1. Mn$_2$CoGa (P4mm), fixed Mn$_2$CoAl cell: MACE-MPA-0 (machine-learned potential) lowest optical phonon frequency at Γ (imaginary shown as negative) 152.8 cm⁻¹
2. IrNiCuAl$_3$ (P4mm): HSE lowest optical phonon frequency at Γ (imaginary shown as negative) 106.8 cm⁻¹
3. TaNb$_2$SiC$_4$ (P3m1): r²SCAN lowest optical phonon frequency at Γ (imaginary shown as negative) 72.21 cm⁻¹
4. ordered Mg$_{0.2}$Zn$_{0.8}$S$_{0.6}$Te$_{0.4}$ (Imm2): HSE lowest optical phonon frequency at Γ (imaginary shown as negative) 42.35 cm⁻¹
5. CrN2 (P63/mmc): r²SCAN lowest optical phonon frequency at Γ (imaginary shown as negative) 226.2 cm⁻¹
6. monoclinic hafnium molybdate (C2/c): GGA-PBEsol lowest optical phonon frequency at Γ (imaginary shown as negative) 63.83 cm⁻¹, average high-frequency dielectric constant 4.860, orientationally averaged refractive index in the long-wavelength limit 2.204
7. HgO (P3221), +2.4% uniaxial strain along [0001], other dimensions held: r²SCAN+D3(BJ) lowest optical phonon frequency at Γ (imaginary shown as negative) 36.34 cm⁻¹
8. RuRhCdSn (F$\bar{4}$3m), fixed RuRhZnSn cell: PET-OMat-S (machine-learned potential) lowest optical phonon frequency at Γ (imaginary shown as negative) 185.2 cm⁻¹
9. Cs2PoBrCl5 (I4mm), +1% biaxial strain in the (100) plane: GGA-PBEsol lowest optical phonon frequency at Γ (imaginary shown as negative) 23.31 cm⁻¹, average high-frequency dielectric constant 3.353, orientationally averaged refractive index in the long-wavelength limit 1.831
10. Sn$_3$NbGa$_2$N$_2$ (P3m1): GGA-PBEsol lowest optical phonon frequency at Γ (imaginary shown as negative) -46.28 cm⁻¹
11. ordered Rb$_{0.5}$K$_{2.5}$P (P3m1), +0.75% biaxial strain parallel to (0001): PET-OMat-S+D3(BJ) (machine-learned potential) lowest optical phonon frequency at Γ (imaginary shown as negative) 51.82 cm⁻¹
12. lutetium tantalate (P2/c), +0.8% strain applied along the [010] axis: r²SCAN lowest optical phonon frequency at Γ (imaginary shown as negative) 87.37 cm⁻¹